Calculated properties

[Ziman's formula (on r2SCAN's electron-phonon coupling, with PBEsol's spin-orbit correction)] HfZr2Si2 (space group P4/mbm): temperature coefficient of the phonon-limited resistivity at room temperature (r2SCAN, with any spin-orbit correction) = 0.373 % per K